Simulation summary

HSEsol predicts that orthorhombic ordered ZnTe$_{0.8}$S$_{0.2}$ in #44 has a calculated smallest direct gap of 1.90 eV, a calculated electronic band gap E$_g$ with SOC included of 1.70 eV, a mass per unit volume of 5.54 g/cm³ and an energy above the convex hull of competing phases of 30 meV per atom. r²SCAN predicts that monoclinic FeCo$_3$B$_4$ in #6 has a volume of 7.7 A^3/atom. r²SCAN+rVV10 gives tetragonal Pt$_3$Te in #139 a formation energy per atom of -0.11 eV/atom. r²SCAN+rVV10 gives monoclinic OsC$_2$O$_2$I$_2$ in #9 a formation energy per atom of -0.56 eV/atom. HSE06 gives Cd3BeO4 in P-43n a calculated energy band gap of 1.41 eV. r²SCAN+D4 predicts that rhombohedral Lu$_4$SeSI$_4$ in #166 has a mass per unit volume of 7.54 g/cm³, an energy above the convex hull of competing phases of 10 meV per atom and a DOS at the Fermi level of 0.26 per eV per atom. r²SCAN gives the (011) surface of MnGaO3 in P-1 a surface energy per unit area of 1.25 J/m2. r²SCAN predicts that rhombohedral Pb$_3$BiRhIr$_3$O$_{14}$ in #166 has a modulus of elasticity in shear of 100 GPa and an elastic modulus of 251 GPa. r²SCAN gives orthorhombic Hf$_2$Pd$_4$Pt$_9$ in #65 a B$_0$ of 227 GPa. r²SCAN+U gives the (110) surface plane of monoclinic nickel dinitrate in #14 an ionization potential (IP) of 7.96 eV. r²SCAN predicts that cubic Sr$_4$Zn$_4$Ge$_{19}$ in #217 has a mass per unit volume of 5.53 g/cm³, an energy above the convex hull of competing phases of 44 meV per atom and an E$_{coh}$ of 3.45 eV/atom. r²SCAN predicts that tetragonal Ta$_4$Rh$_7$Pt$_9$ in #123 (remark: the magnetic order is undecided) has a net spin moment of 0.02 μ_B/atom. HSE06 gives cubic Sc$_3$AlO$_6$ in #206 a calculated smallest direct gap of 4.80 eV. r²SCAN gives triclinic Ba$_3$PbBi$_4$O$_{12}$ in #1 a calculated energy band gap of 0.25 eV. r²SCAN predicts that La2MnO4 in I4/mmm (remark: the magnetic order is undecided) has a net spin moment of 0.66 μ_B/atom. r²SCAN predicts that the (10$\bar{1}$4) surface plane of rhombohedral Sr$_2$Ir$_5$Ga$_2$ in #166 has a surface energy per unit area of 1.54 J/m2. r²SCAN gives monoclinic K$_3$Cu$_3$Mo$_2$S$_7$ in #4 a formation energy per atom of -0.89 eV/atom. r²SCAN gives the (010) surface plane of CrB-type zirconium cobalt a surface energy per unit area of 1.60 J/m2. r²SCAN predicts that cubic Ca$_6$Mg$_{23}$ in #225 has a volume of 26.6 A^3/atom. r²SCAN predicts that hexagonal Ti$_4$VN$_5$ in #194 has a formation energy per atom of -1.77 eV/atom. r²SCAN gives the (210) surface of CsLi4BaSrLaAl12N16 in I-4 a surface energy per unit area of 1.30 J/m2. HSE06 gives orthorhombic RbLiCuAlSnS$_5$ in #17 a calculated smallest direct gap of 2.69 eV, a mass per unit volume of 3.38 g/cm³ and an energy above the convex hull of competing phases of 41 meV per atom. revTPSS predicts that NbRhSi in Pnma has a formation energy per atom of -0.96 eV/atom. r²SCAN gives the (0001) surface plane of hexagonal LaMgGa in #189 a surface energy per unit area of 1.16 J/m2.